First-principles data

Task: estimate the MACE-MPA-0 (machine-learned potential) result for a P dopant on an O site (2-fold site) in InSeO3F [P21/m] (1 in every 12 substituted).
Answer: energy of substitution 4.28 eV

Q: What does rVV10 give for SrI2 (strontium iodide) [R-3m]?
A: The harmonic average of the effective mass of holes over crystal directions is 0.638 m_e.

Task: estimate the PBEsol result for a Cu dopant on a Ni site in RhNiF6 [R-3] (1 in every 4 substituted).
Answer: average DOS within approximately ±0.4 eV of the Fermi level 0.682 states/eV per atom, spin polarization around the Fermi energy -44.60 %, cell spin magnetic moment 10.93 μ_B and highest spin moment of any atom 1.744 μ_B

Q: What does r²SCAN give for F substituting for H in CeIrAlH2 [P63/mmc] (1 in 12) (remark: doubtful)?
A: The cell spin magnetic moment is 7.376 μ_B.

Q: What does PET-OMat-S (machine-learned potential) give for Co5NiGa6 [Cmmm] (remark: without LO-TO splitting)?
A: The ω_max(Γ) is 255 cm⁻¹.

Q: What does HSE06 give for MnPbAgLiCl6 [R3]?
A: The Voigt–Reuss–Hill shear modulus is 8.45 GPa, the modulus of elasticity (Hill average) is 22.88 GPa, the highest spin moment of any atom is 4.627 μ_B, the mixing energy relative to Ag2PbMnCl6 and Li2PbMnCl6 in the R-3 structure is 2.790 meV per atom, the Poisson's ratio (Voigt–Reuss–Hill average) is 0.354 and the longitudinal wave velocity of the polycrystalline aggregate is 3.132 km s⁻¹.

Task: estimate the rigid-ion Morse (force field) result for ZrSrBa5O8 [Immm].
Answer: transverse acoustic velocity vT in polycrystalline form 2.464 km s⁻¹ and elastic-constant Debye temperature TD 298.1 K

Q: What does PBEsol give for Pt2ZrScLa [F222]?
A: The average DOS within approximately ±0.4 eV of the Fermi level is 0.809 states/eV per atom, the Voigt–Reuss–Hill shear modulus is 28.98 GPa, the modulus of elasticity (Hill average) is 80.16 GPa, the Poisson's ratio (Voigt–Reuss–Hill average) is 0.383, the longitudinal wave velocity of the polycrystalline aggregate is 3.947 km s⁻¹ and the transverse acoustic velocity vT in polycrystalline form is 1.717 km s⁻¹.

Q: What does PBEsol give for CrCs4Te4 (110) [I-42m] (10.6 Å thick layer)?
A: The ionization energy is 3.46 eV.

Task: estimate the r2SCAN+SOC result for Cs2PoCl2Br4 (101) [I4/mmm] (6.3 Å thick layer) (remark: doubtful: it includes the strain energy of another functional's geometry).
Answer: surface energy per unit area 0.07 J m⁻²

Task: estimate the optB86b-vdW result for a Ni dopant on an In site in rock-salt indium phosphide [Fm-3m] (1 in every 16 substituted).
Answer: average DOS within approximately ±0.4 eV of the Fermi level 0.466 states/eV per atom

Q: What does r²SCAN give for AlRh2Mo [P4/mmm]?
A: The unit-cell parameter a is 2.823 Å, the cell length c is 6.949 Å, the crystallographic density Dx is 9.854 g/cm^3, the average nearest-neighbor distance is 2.604 Å and the shortest nearest-neighbor distance is 2.559 Å.

Task: estimate the PBEsol result for an Ag dopant on an In site in BiIn2Ti5 [I4/mmm] (1 in every 8 substituted).
Answer: energy of substitution 0.53 eV

Task: estimate the r²SCAN result for the neutral Zn vacancy in ZnV2N [R-3m] (28-site supercell).
Answer: average DOS within approximately ±0.4 eV of the Fermi level 0.627 states/eV per atom

Task: estimate the r²SCAN result for a F dopant on an O site in MoO2 (molybdenum dioxide) [Fm-3m] (1 in every 32 substituted).
Answer: computed max. energy gap near EF 1.187 eV and computed energy gap between occupied and unoccupied states 0.000 eV

Task: estimate the PBEsol result for PdTl2Cl6 [Fm-3m].
Answer: harmonic average of the effective mass of holes over crystal directions 1.840 m_e, Voigt–Reuss–Hill shear modulus 9.46 GPa, modulus of elasticity (Hill average) 24.75 GPa, elastic tensor component C11 30.55 GPa, elastic tensor component C12 16.89 GPa and elastic tensor component C44 11.77 GPa